Q: What does r²SCAN give for GaMg3 (Pm-3m, no. 221)?
A: The unscreened plasma frequency is 7.77 eV, the root-mean-square Fermi velocity is 11.2 ×10⁵ m/s and the ρλ is 9.36 ×10⁻¹⁶ Ω m².

Q: What does r²SCAN+rVV10 give for AlPdTe2 (R3m, no. 160)?
A: The EFG tensor eigenvalue Vzz for Pd is -2.24 ×10²¹ V/m², the Pd-site field-gradient asymmetry parameter is 0.01, the absolute value of the nuclear quadrupole coupling constant of palladium is 35.8 MHz, the max. NQR freq. (Pd) is 10.7 MHz, the EFG tensor eigenvalue Vzz for Al is 1.23 ×10²¹ V/m² and the Al-site field-gradient asymmetry parameter is 0.00.

Q: What does r²SCAN+rVV10 give for AgRb2S6U2 (C2/m, no. 12)?
A: The E_hull is 42 meV atom⁻¹, the atomisation energy per atom is 4.67 eV per atom, the crystal density is 4.97 g/cm³ and the SOC-corrected formation energy is -1.478 eV per atom.

Task: estimate the r²SCAN result for Hf4Rh5Y (P4/mmm, no. 123).
Answer: interband imaginary permittivity ε″ at 0.5 eV 62, interband imaginary permittivity ε″ at 0.75 eV 65, interband imaginary permittivity ε″ at 1 eV 31, interband imaginary permittivity ε″ at 1.25 eV 15, interband imaginary permittivity ε″ at 1.5 eV 13 and interband imaginary permittivity ε″ at 2 eV 11